Crystal, Space group, Theory, Result
Ca2Ni4GaP3, P-4m2, DFT (r2SCAN), mean Bader basin volume V_Bader of Ca 12.1 Å^3; mean Bader basin volume V_Bader of Ni 13.1 Å^3; mean Bader basin volume V_Bader of Ga 14.2 Å^3; mean Bader basin volume V_Bader of P 18.3 Å^3
Rb5AgBi2, R-3m, r²SCAN+rVV10, mean Bader basin volume V_Bader of Rb 33.4 Å^3; mean Bader basin volume V_Bader of Ag 38.1 Å^3; mean Bader basin volume V_Bader of Bi 66.7 Å^3
ScIr2Al, Fm-3m, DFT (r2SCAN), mean Bader basin volume V_Bader of Sc 8.7 Å^3; mean Bader basin volume V_Bader of Ir 22.9 Å^3; mean Bader basin volume V_Bader of Al 5.2 Å^3
RhTe2, C2/m, DFT (r2SCAN), mean Bader basin volume V_Bader of Rh 18.1 Å^3; mean Bader basin volume V_Bader of Te 27.1 Å^3
Sr2GaSbS5, Cmc21, DFT (r2SCAN), mean Bader basin volume V_Bader of Sr 18.7 Å^3; mean Bader basin volume V_Bader of Ga 12.5 Å^3; mean Bader basin volume V_Bader of Sb 21.1 Å^3; mean Bader basin volume V_Bader of S 29.4 Å^3
MnRuP, Pnma, DFT (r2SCAN), mean Bader basin volume V_Bader of Mn 10.8 Å^3; mean Bader basin volume V_Bader of Ru 15.3 Å^3; mean Bader basin volume V_Bader of P 14.3 Å^3
Ti3CrIr2, P4/mmm, DFT (r2SCAN), mean Bader basin volume V_Bader of Ti 9.5 Å^3; mean Bader basin volume V_Bader of Cr 15.8 Å^3; mean Bader basin volume V_Bader of Ir 21.3 Å^3
Tl4Sn5Sb8Se24, C2/m, r²SCAN+rVV10, mean Bader basin volume V_Bader of Tl 29.1 Å^3; mean Bader basin volume V_Bader of Sn 17.2 Å^3; mean Bader basin volume V_Bader of Sb 23.5 Å^3; mean Bader basin volume V_Bader of Se 30.7 Å^3
BaPd2Ga5, Immm, DFT (r2SCAN), mean Bader basin volume V_Bader of Ba 25.7 Å^3; mean Bader basin volume V_Bader of Pd 21.3 Å^3; mean Bader basin volume V_Bader of Ga 18.0 Å^3
Sr3Ir4Si4, Immm, DFT (r2SCAN), mean Bader basin volume V_Bader of Sr 17.1 Å^3; mean Bader basin volume V_Bader of Ir 26.2 Å^3; mean Bader basin volume V_Bader of Si 15.4 Å^3
Li2ZnGeO4, Pc, DFT (r2SCAN), mean Bader basin volume V_Bader of Li 3.0 Å^3; mean Bader basin volume V_Bader of Zn 10.6 Å^3; mean Bader basin volume V_Bader of Ge 7.8 Å^3; mean Bader basin volume V_Bader of O 15.4 Å^3
AgZnIn2, R-3m, DFT (r2SCAN), mean Bader basin volume V_Bader of Ag 20.8 Å^3; mean Bader basin volume V_Bader of Zn 18.0 Å^3; mean Bader basin volume V_Bader of In 21.8 Å^3
CaAuBi2, I4/mmm, r²SCAN+rVV10, mean Bader basin volume V_Bader of Ca 14.3 Å^3; mean Bader basin volume V_Bader of Au 25.2 Å^3; mean Bader basin volume V_Bader of Bi 32.8 Å^3
NaCeCu2F8, I422, r²SCAN+U, mean Bader basin volume V_Bader of Na 8.2 Å^3; mean Bader basin volume V_Bader of Ce 16.4 Å^3; mean Bader basin volume V_Bader of Cu 10.5 Å^3; mean Bader basin volume V_Bader of F 13.8 Å^3
Sc2Pt, P-62m, DFT (r2SCAN), mean Bader basin volume V_Bader of Sc 12.1 Å^3; mean Bader basin volume V_Bader of Pt 37.1 Å^3
TiTa14Ru, Cmmm, DFT (r2SCAN), mean Bader basin volume V_Bader of Ti 11.0 Å^3; mean Bader basin volume V_Bader of Ta 17.9 Å^3; mean Bader basin volume V_Bader of Ru 21.0 Å^3
GeSb2Se4, R3m, r²SCAN+rVV10, mean Bader basin volume V_Bader of Ge 20.0 Å^3; mean Bader basin volume V_Bader of Sb 22.4 Å^3; mean Bader basin volume V_Bader of Se 29.2 Å^3
CaMn2Si4O12, P1, r²SCAN+U, mean Bader basin volume V_Bader of Ca 11.4 Å^3; mean Bader basin volume V_Bader of Mn 7.9 Å^3; mean Bader basin volume V_Bader of Si 2.8 Å^3; mean Bader basin volume V_Bader of O 14.7 Å^3
Cs3Rb2InI6, C2/m, r²SCAN+rVV10, mean Bader basin volume V_Bader of Cs 42.0 Å^3; mean Bader basin volume V_Bader of Rb 30.8 Å^3; mean Bader basin volume V_Bader of In 35.0 Å^3; mean Bader basin volume V_Bader of I 61.9 Å^3
C8H8Br2O2, P21/c, r²SCAN+rVV10, mean Bader basin volume V_Bader of C 9.8 Å^3; mean Bader basin volume V_Bader of H 6.3 Å^3; mean Bader basin volume V_Bader of O 13.9 Å^3; mean Bader basin volume V_Bader of Br 34.3 Å^3
BaMgAu2Al, I-4m2, DFT (r2SCAN), mean Bader basin volume V_Bader of Ba 26.9 Å^3; mean Bader basin volume V_Bader of Mg 7.0 Å^3; mean Bader basin volume V_Bader of Au 36.9 Å^3; mean Bader basin volume V_Bader of Al 13.0 Å^3
Sc2Co3, Immm, DFT (r2SCAN), mean Bader basin volume V_Bader of Sc 11.4 Å^3; mean Bader basin volume V_Bader of Co 17.9 Å^3
Cs2CaVCl6, Fm-3m, r²SCAN+U+rVV10, mean Bader basin volume V_Bader of Cs 36.1 Å^3; mean Bader basin volume V_Bader of Ca 12.7 Å^3; mean Bader basin volume V_Bader of V 11.3 Å^3; mean Bader basin volume V_Bader of Cl 30.5 Å^3
Tl2Sn(PO4)2, P-3, DFT (r2SCAN), mean Bader basin volume V_Bader of Tl 31.3 Å^3; mean Bader basin volume V_Bader of Sn 9.5 Å^3; mean Bader basin volume V_Bader of P 2.8 Å^3; mean Bader basin volume V_Bader of O 15.3 Å^3
Sc5Si2As, I4/mcm, DFT (r2SCAN), mean Bader basin volume V_Bader of Sc 13.3 Å^3; mean Bader basin volume V_Bader of Si 27.4 Å^3; mean Bader basin volume V_Bader of As 32.9 Å^3
Nb2Rh3Pt3, Pmmm, DFT (r2SCAN), mean Bader basin volume V_Bader of Nb 11.8 Å^3; mean Bader basin volume V_Bader of Rh 15.0 Å^3; mean Bader basin volume V_Bader of Pt 17.2 Å^3
Sc4GeSe3, Cmmm, DFT (r2SCAN), mean Bader basin volume V_Bader of Sc 11.5 Å^3; mean Bader basin volume V_Bader of Ge 30.2 Å^3; mean Bader basin volume V_Bader of Se 29.6 Å^3
C12H12N6O2, P21/c, r²SCAN+rVV10, mean Bader basin volume V_Bader of C 8.5 Å^3; mean Bader basin volume V_Bader of H 6.0 Å^3; mean Bader basin volume V_Bader of O 12.6 Å^3; mean Bader basin volume V_Bader of N 15.1 Å^3
LaY5Rh6, Immm, DFT (r2SCAN), mean Bader basin volume V_Bader of La 20.0 Å^3; mean Bader basin volume V_Bader of Y 14.7 Å^3; mean Bader basin volume V_Bader of Rh 25.3 Å^3
PaI3Br, C2/m, r²SCAN+rVV10, mean Bader basin volume V_Bader of Pa 22.2 Å^3; mean Bader basin volume V_Bader of I 50.5 Å^3; mean Bader basin volume V_Bader of Br 39.8 Å^3
CdOH, C2/m, r²SCAN+rVV10, mean Bader basin volume V_Bader of Cd 22.4 Å^3; mean Bader basin volume V_Bader of O 14.8 Å^3; mean Bader basin volume V_Bader of H 2.7 Å^3
C16H14N2O5, P-1, r²SCAN+rVV10, mean Bader basin volume V_Bader of C 9.8 Å^3; mean Bader basin volume V_Bader of H 6.0 Å^3; mean Bader basin volume V_Bader of O 16.1 Å^3; mean Bader basin volume V_Bader of N 7.0 Å^3